Q: What does transition-state theory on optB88-vdW//r²SCAN+rVV10 (no better than guessing on published processes) give for the initial uptake of dichlorobis(cyclopentadienyl)hafnium with no inhibitor on a-WO3 vs. a-SiO2 substrate pair (the former modeling W native oxide with 4.1 OH/nm², the latter with 4.1 OH/nm²) (precursor at 10 Pa) (remark: r2SCAN+rVV10 missed its lab check on sticking probabilities; first steps on ideal surfaces, not a film's selectivity; one patch of a glass that a learned potential made; the limits are for a further step that takes 1 s or no time; the reference surface relaxed to a lower form; the slab has a lower form; this approach missed its lab check on selectivity; uptake on SiO2 may be too low; uptake on oxidised W may be too low)?
A: The lower limit of log10 of the uptake rate on oxidised W over that on SiO2 (150 °C) is -0.1, the lower limit of log10 of the uptake rate on oxidised W over that on SiO2 (350 °C) is 1.3, the upper limit of log10 of the uptake rate on oxidised W over that on SiO2 (150 °C) is 0.9 and the upper limit of log10 of the uptake rate on oxidised W over that on SiO2 (350 °C) is 2.8.